Calculated properties

| Compound | Symmetry | Theory | Electron effective mass m* [m₀] |
|---|---|---|---|
| monoclinic ordered Sr0.5Ca0.5Se2 | P2/c, no. 13 | SCAN+rVV10 | 0.49 |
| tetragonal Ca3PtO4 | I4/mmm, no. 139 | r2SCAN | 0.82 |